Ga2Si4O11 (space group P-1) was studied in a fit to the RPA's screening (on r2SCAN's bands), where its screening parameter μ equals 1.36 Å⁻¹.